With r²SCAN+rVV10//rev-vdW-DF2, we obtain for the reaction RuCp2(g) + 20 N2O(g) → Ru(s) + 10 CO2(g) + 5 H2(g) + 20 N2(g) (remark: this method missed its lab check, putting depositions too far uphill) a reaction energy without zero-point or thermal corrections of -48.06 eV, a Gibbs reaction energy at 200 °C, all gases at 1 bar each of -59.27 eV, a Gibbs reaction energy at 300 °C, all gases at 1 bar each of -61.26 eV and a Gibbs reaction energy at 400 °C, all gases at 1 bar each of -63.29 eV.
Calculations on gaseous MoSCl (name: chlorosulfidomolybdenum) with ωB97M-V//ωB97X-D3(BJ) yield a ground-state 2S + 1 value of 4.
With HSE06 on r²SCAN geometries, we obtain for an O vacancy (charge +1; the missing O was bonded to 1 In, 1 Ga and 2 Zn; nearest metals Ga at 1.7 Å, Zn at 2.2 Å, In at 2.4 Å, Zn at 2.9 Å and Ga at 3.2 Å) in amorphous In-Ga-Zn oxide (In:Ga:Zn = 1:1:2) (remark: not checked against measurements; a learned potential made the glass; this form is never the stable one in HSE06) an rms EPR linewidth ΔB_rms (whole pattern, In, Ga and H hyperfine structure) of 64.2 mT, an rms EPR linewidth ΔB_rms (whole pattern, In, Ga and H hyperfine structure, top-contributing nucleus left out) of 9.2 mT and an unpaired-spin participation ratio relative to the cell size (about 160 atoms) of 0.038.
Calculations on O on N's site next to P on Si's site in β-Si3N4 (P63/m) (charge -2, C1 symmetry) with r2SCAN yield an average O–Si bond length over 2 bonds to the defect O of 1.633 Å and a total spin moment m_spin of 0 μ_B.